Simulation summary

(221) B2 NiSi surface, no spin by DFT (r2SCAN) → surface energy 0.53 J/m^2
Fe7Co2 in P-3m1, (10-10) surface by DFT (r2SCAN) → surface energy 2.77 J/m^2
Pt8CuAg13Au2 in Cm, (021) surface by DFT (r2SCAN) → surface energy 1.22 J/m^2
orthorhombic molybdenum iridium boride (MoIrB) in Pnma, no. 62, (001) surface by DFT (r2SCAN) → surface energy 2.93 J/m^2
orthorhombic sodium lanthanum titanium oxide (NaLaTi2O6) in Cmcm, no. 63, (010) surface by DFT (r2SCAN) → surface energy 1.11 J/m^2
(10-2) triclinic Tl4SiCS6 surface in P-1, no. 2 by r2SCAN+rVV10 → surface energy 0.22 J/m^2
K15Ga7Al8O28(NH2)F3 in P1, (001) surface by DFT (r2SCAN) → surface energy 0.66 J/m^2
(10-11) hexagonal LiNd3SiS7 surface in P6_3, no. 173 by DFT (r2SCAN) → surface energy 0.86 J/m^2